Simulation summary

We ran HISS on the (010) orthorhombic NiAu₅Cu₆ surface (Cmmm, orthorhombic) (11.7 Å film) (remark: doubtful) and found that its electronic DOS in a window of about ±0.2 eV centered on the Fermi energy is 0.165 states/eV per atom.

We ran MS0 on monoclinic Ti₈C₃N₄ (C2/m, monoclinic) and found that its electronic DOS in a window of about ±0.4 eV centered on the Fermi energy is 0.313 states/eV per atom.

When Mg5SSe4 (Imm2) is calculated with PET-MAD-S 1.6 (machine-learned potential), the average volume per atom is 26 Å³/atom.

When Cu substituting for Pd in MgPtPd2 (P4/mmm) (1 in 16) is calculated with r²SCAN, the electronic DOS in a window of about ±0.4 eV centered on the Fermi energy is 0.747 states/eV per atom.

When the (112̄0) hexagonal Ta₂BP surface (P6₃/mmc, hexagonal) (8.3 Å film) is calculated with MGGAC, the electronic DOS in a window of about ±0.2 eV centered on the Fermi energy is 0.469 states/eV per atom.

When a neutral Sn vacancy in AgSn2 (I4/mmm) (27-atom cell, Ag-rich) is calculated with GGA-PBEsol, the formation energy is 0.7 eV.

When RuAgF6 (P-31c) is calculated with SevenNet-0 (machine-learned potential), the C44 is 10.36 GPa and the Poisson's ratio from the Hill-averaged bulk and shear moduli is 0.242.

When the (10-10) surface of Na3Ba3AsSb2 (P-62m) (21.6 Å film) is calculated with GGA-PBEsol, the calculated band gap E_g is 0.5 eV.

When the (100) orthorhombic ordered Cd₀.₂Hg₀.₄Zn₀.₄Se surface (Imm2, orthorhombic) (6.2 Å film) is calculated with HISS, the calculated band gap E_g is 2.0 eV.

We ran r²SCAN on the (100) surface of CaAg2Zn2 (I4/mmm) (8.2 Å film) and found that its surface formation energy is 0.9 J m⁻².

We ran HSE12s on a (112̄0) slab of rhombohedral CdS (cadmium sulfide) (R3m, rhombohedral) (8.2 Å film) and found that its calculated band gap E_g is 2.9 eV. As measured, bulk CdS (wurtzite, P63mc) has a band gap of 2.42 eV (at Γ).

We ran r2SCAN+SOC on a neutral rhodium-on-zirconium antisite defect in tetragonal ZrRhAl₅ (P4/mmm, tetragonal) (28-atom cell) and found that its electronic DOS in a window of about ±0.4 eV centered on the Fermi energy is 0.284 states/eV per atom.